{"compound": "amorphous Ta2O5 surface with an OH density of 4.7 nm⁻²", "system": "reaction Ru(EtCp)2 → Ru(EtCp)* + EtCp* (Ru(EtCp)2 = bis(ethylcyclopentadienyl)ruthenium), 1.27 nm² cell, gas at 10 Pa", "method": "transition-state theory on ωB97M-V//r²SCAN+rVV10", "remark": "r2SCAN+rVV10 missed its lab check on sticking probabilities; a lower path may exist; one patch of a glass that a learned potential made; the slab has a lower form; with estimated vibrations", "common logarithm of the forward reaction rate coefficient (per second, from the adsorbed state) at 250 °C": -18.0}
{"compound": "amorphous HfO2 surface with an OH density of 6.7 nm⁻²", "system": "reaction O-H* + Hf(MeCp)2Me2 → O-Hf(MeCp)Me2* + MeCpH (Hf(MeCp)2Me2 = dimethylbis(methylcyclopentadienyl)hafnium) at a full inhibitor layer of aniline (bound by aniline + OH* → C6H6N* + H2O; 4.2 per nm²), less one molecule per cell,, 1.19 nm² cell, gas at 10 Pa", "method": "transition-state theory on HSE06-D3(BJ)//r²SCAN+rVV10", "remark": "not checked against measurements; a surface atom is drawn up, over an unknown barrier; an unconfirmed saddle; one patch of a glass that a learned potential made; with estimated vibrations", "common logarithm of the forward reaction rate coefficient (per second, from the adsorbed state) at 250 °C": -17.8}
{"compound": "amorphous MoO3 with 4.1 OH/nm² (model of the native oxide on Mo)", "system": "reaction Ru(dmpd)2 → C14H21Ru* + H* (by C-H scission; Ru(dmpd)2 = bis(2,4-dimethylpentadienyl)ruthenium), 1.46 nm² cell, gas at 10 Pa", "method": "transition-state theory on HSE06-D3(BJ)//r²SCAN+rVV10", "remark": "r2SCAN+rVV10 missed its lab check on sticking probabilities; a structure isn't fully relaxed; from a constrained structure, not a true saddle; includes a surface proton's move; its electronic state is in doubt; one patch of a glass that a learned potential made; with estimated vibrations", "common logarithm of the forward reaction rate coefficient (per second, from the adsorbed state) at 250 °C": -3.7}
{"compound": "amorphous Al2O3 surface with an OH density of 7.2 nm⁻²", "system": "reaction AlMe3 → AlMe2* + Me* (AlMe3 = trimethylaluminium) at a full inhibitor layer of bis(dimethylamino)dimethylsilane (bound by SiMe2(NMe2)2 + H* → SiC4H12N* + C2H7N; 1.8 per nm²), less one molecule per cell,, 1.11 nm² cell, gas at 10 Pa", "method": "transition-state theory on ωB97M-V//r²SCAN+rVV10", "remark": "not checked against measurements; one patch of a glass that a learned potential made; the slab has a lower form; with estimated vibrations", "common logarithm of the forward reaction rate coefficient (per second, from the adsorbed state) at 250 °C": 9.4}
{"compound": "methylated a-SiO2 (SiOCH model) with 2.8 Si-CH3 and 1.4 OH per nm²", "system": "reaction O-H* + Ru(tmm)(CO)3 → O-Ru(CO)3(tmm·H)* (Ru(tmm)(CO)3 = tricarbonyl(trimethylenemethane)ruthenium) at a full inhibitor layer of (dimethylamino)dimethyl(3,3,3-trifluoropropyl)silane (bound by SiMe2(C2H4CF3)(NMe2) + H* → SiC5H10F3* + C2H7N; 0.7 per nm²), 1.45 nm² cell, gas at 10 Pa", "method": "transition-state theory on rev-vdW-DF2//r²SCAN+rVV10", "remark": "not checked against measurements; an unconfirmed saddle; one patch of a glass that a learned potential made; the slab may have a lower form; with estimated vibrations", "common logarithm of the forward reaction rate coefficient (per second, from the adsorbed state) at 250 °C": -7.1}
{"compound": "hydroxylated m-ZrO2(-111) slab carrying 4.5 bridging OH per nm²", "system": "reaction [C2H3O2]* + Ru(tmm)(CO)3 → [C2H3O2]Ru(tmm)(CO)2* + CO (Ru(tmm)(CO)3 = tricarbonyl(trimethylenemethane)ruthenium) at a full inhibitor layer of acetic acid (bound by AcOH + OH* → C2H3O2* + H2O; 4.5 per nm²), less one molecule per cell,, 1.33 nm² cell, gas at 10 Pa", "method": "transition-state theory on ωB97M-V//r²SCAN+rVV10", "remark": "not checked against measurements; an unconfirmed saddle; with estimated vibrations", "common logarithm of the forward reaction rate coefficient (per second, from the adsorbed state) at 250 °C": -4.2}
{"compound": "bare TiN(100) slab", "system": "reaction BuSH → SH* + C4H9* (BuSH = butanethiol), 1.16 nm² cell, gas at 10 Pa", "method": "transition-state theory on rev-vdW-DF2//r²SCAN+rVV10", "remark": "this method missed its lab check on sticking probabilities; with estimated vibrations", "common logarithm of the forward reaction rate coefficient (per second, from the adsorbed state) at 250 °C": 3.9}
{"compound": "amorphous Si3N4 with 4.3×10¹⁴ cm⁻² NH2 and 4.3×10¹⁴ cm⁻² NH", "system": "reaction [C2H2N3]* + MoCl5 → Cl* + [C2H2N3]MoCl4 at a full inhibitor layer of 1,2,4-triazole (bound by triazole + NH2* → C2H2N3* + NH3; 3.4 per nm²), less one molecule per cell,, 1.16 nm² cell, gas at 10 Pa", "method": "transition-state theory on rev-vdW-DF2//r²SCAN+rVV10", "remark": "not checked against measurements; its edge-sharing tetrahedra may be unusually reactive; one patch of a glass that a learned potential made; the slab has a lower form; with estimated vibrations", "common logarithm of the forward reaction rate coefficient (per second, from the adsorbed state) at 400 °C": -1.5}
{"compound": "clean Ru(0001)", "system": "reaction [C2H5O]* + Ru(EtCp)2 → EtCp* + [C2H5O]Ru(EtCp) (Ru(EtCp)2 = bis(ethylcyclopentadienyl)ruthenium) at a full inhibitor layer of ethanol (bound by EtOH → C2H5O* + ½ H2; 5.7 per nm²), 1.57 nm² cell, gas at 10 Pa", "method": "transition-state theory on optB88-vdW//r²SCAN+rVV10", "remark": "not checked against measurements; from a constrained structure, not a true saddle; the top may be a constrained point on the way into the layer; with estimated vibrations", "common logarithm of the forward reaction rate coefficient (per second, from the adsorbed state) at 250 °C": -15.1}
{"compound": "H-passivated Si(100)-2×1 with each dimer atom bonded to one H", "system": "reaction Si-H* + aniline → Si-NHPh* + H2, 1.18 nm² cell, gas at 10 Pa", "method": "transition-state theory on rev-vdW-DF2//r²SCAN+rVV10", "remark": "this method missed its lab check on sticking probabilities; a lower path may exist; with estimated vibrations", "common logarithm of the forward reaction rate coefficient (per second, from the adsorbed state) at 250 °C": -4.2}
{"compound": "clean Pt(111)", "system": "reaction MoOF4 → MoOF3* + F*, 1.07 nm² cell, gas at 10 Pa", "method": "transition-state theory on optB88-vdW//r²SCAN+rVV10", "remark": "r2SCAN+rVV10 missed its lab check on sticking probabilities; its electronic state is in doubt", "common logarithm of the forward reaction rate coefficient (per second, from the adsorbed state) at 250 °C": 3.2}
{"compound": "H/Si0.5Ge0.5(100)-(2×1) (two H per dimer, one on each atom)", "system": "reaction Ge-H* + SiH3Me → Ge-SiH2Me* + H2 (SiH3Me = methylsilane), 1.22 nm² cell, gas at 10 Pa", "method": "transition-state theory on HSE06-D3(BJ)//r²SCAN+rVV10", "remark": "r2SCAN+rVV10 missed its lab check on sticking probabilities; one random arrangement of the alloy", "common logarithm of the forward reaction rate coefficient (per second, from the adsorbed state) at 250 °C": -6.3}
{"compound": "bare W(110)", "system": "reaction [CH3O3S]* + HfCl4 → Cl* + [CH3O3S]HfCl3* at a full inhibitor layer of methanesulfonic acid (bound by MeSO3H → CH3SO3* + ½ H2; 6.1 per nm²), 1.48 nm² cell, gas at 10 Pa", "method": "transition-state theory on optB88-vdW//r²SCAN+rVV10", "remark": "not checked against measurements; with estimated vibrations", "common logarithm of the forward reaction rate coefficient (per second, from the adsorbed state) at 250 °C": -13.3}
{"compound": "bare Cu(111)", "system": "reaction Hf(NMe2)4 → Hf(NMe2)3* + NMe2* (Hf(NMe2)4 = tetrakis(dimethylamido)hafnium) at a full inhibitor layer of butylphosphonic acid (bound by BuPO3H2 → PC4H10O3* + ½ H2; 5.4 per nm²), less one molecule per cell,, 1.48 nm² cell, gas at 10 Pa", "method": "transition-state theory on optB88-vdW//r²SCAN+rVV10", "remark": "not checked against measurements; a surface atom is drawn up, over an unknown barrier; from a constrained structure, not a true saddle; the inhibitors move aside, over an unknown barrier; the reference layer relaxed to a lower form; with estimated vibrations", "common logarithm of the forward reaction rate coefficient (per second, from the adsorbed state) at 250 °C": -21.8}
{"compound": "bare C54-TiSi2(001)", "system": "reaction [C5H4N]* + HfCl4 → Cl* + [C5H4N]HfCl3* at a full inhibitor layer of pyridine (bound by pyridine → C5H4N* + H*; 3.8 per nm²), less one molecule per cell,, 1.57 nm² cell, gas at 10 Pa", "method": "transition-state theory on rev-vdW-DF2//r²SCAN+rVV10", "remark": "not checked against measurements; from a constrained structure, not a true saddle; the slab has a lower form; the top may be a constrained point on the way into the layer; with estimated vibrations", "common logarithm of the forward reaction rate coefficient (per second, from the adsorbed state) at 250 °C": 3.9}
{"compound": "amorphous InGaZnO4 surface with an OH density of 6.9 nm⁻²", "system": "reaction Ru(tmm)(CO)3 → Ru(tmm)(CO)2* + CO (Ru(tmm)(CO)3 = tricarbonyl(trimethylenemethane)ruthenium) at a full inhibitor layer of butanethiol (bound by BuSH + OH* → C4H9S* + H2O; 5.2 per nm²), 1.16 nm² cell, gas at 10 Pa", "method": "transition-state theory on HSE06-D3(BJ)//r²SCAN+rVV10", "remark": "not checked against measurements; from a constrained structure, not a true saddle; one patch of a glass that a learned potential made; the slab has a lower form; with estimated vibrations", "common logarithm of the forward reaction rate coefficient (per second, from the adsorbed state) at 250 °C": -46.0}
{"compound": "Cu2O(100) with 5.6 bridging OH per nm² (a model of copper's native oxide)", "system": "reaction O-H* + Hf(NMe2)4 → O-Hf(NMe2)3* + HNMe2 (Hf(NMe2)4 = tetrakis(dimethylamido)hafnium) at a full inhibitor layer of aniline (bound by aniline + OH* → C6H6N* + H2O; 4.2 per nm²), 1.43 nm² cell, gas at 10 Pa", "method": "transition-state theory on optB88-vdW//r²SCAN+rVV10", "remark": "not checked against measurements; from a constrained structure, not a true saddle; with estimated vibrations", "common logarithm of the forward reaction rate coefficient (per second, from the adsorbed state) at 250 °C": -35.8}